Simulation summary

Within vdW-DF-cx, NbNi2 (space group Immm) is found to have an electronic DOS in a window of about ±0.2 eV centered on the Fermi energy of 0.727 states/eV per atom and an average vF of 3.923 10⁵ m/s. monoclinic GaIn3As2PSb (space group Pm) was studied in DFT (r2SCAN), where its average volume per atom equals 28.0 Å3/atom. orthorhombic LiNi2Ge (space group Immm) was studied in DFT (r2SCAN), where its volumetric mass density equals 7.382 g/cm3, its mean nearest-neighbor separation equals 2.431 Å and its mean interatomic distance between nickel and its 8 nearest neighbouring atoms equals 2.432 Å. Mg4BiSbN6 (space group Cm) was studied in hybrid DFT (HSE06) (remark: doubtful: it includes the strain energy of another functional's geometry), where its mixing energy relative to Mg2SbN3 and Mg2BiN3 in the Cmc21 structure equals 2.190 meV/atom. orthorhombic K2AuAs (space group Cmcm) was studied in DFT (r2SCAN) (remark: without LO-TO splitting), where its top zone-centre optical mode equals 211 1/cm. Ti2CN4 (space group P-3m1) was studied in hybrid DFT (HSE06), where its theoretical band gap Eg equals 1.84 eV. Within DFT-PBEsol, orthorhombic CaS3 (calcium trisulfide) (space group Aea2) (remark: doubtful) is found to have an average high-frequency dielectric constant of 6.907 and a directionally averaged long-wavelength refractive index of 2.628. Within PET-MAD-S 1.6 (machine-learned potential), rhombohedral AgHg2Ga (space group R3m) is found to have a heat of formation of 0.11 eV per atom. Within r²SCAN+D3(BJ), B3 beryllium telluride is found to have an average volume per atom of 22.2 Å3/atom. tetragonal Mg2TeF2 (space group I4/mmm) was studied in DFT-PBEsol, where its elastic stiffness c33 equals 132.5 GPa, its elastic stiffness c44 equals 20.72 GPa, its ν (Hill average) equals 0.320, its longitudinal sound velocity vl (polycrystalline) equals 4.979 km s⁻¹, its isotropic aggregate VS equals 2.562 km s⁻¹ and its Debye temperature (elastic) equals 344.4 K. Within GFN1-xTB (tight binding), w-boron nitride (space group P6_3mc) (+2.4% strain applied along the [11-20] axis) is found to have a theoretical band gap Eg of 9.21 eV. Experimentally, unstrained BN (phase not stated) has a band gap of 6.4 eV (300 K, indirect). cubic Sr2H3F (space group Pn-3m) was studied in EV93, where its theoretical band gap Eg equals 2.93 eV.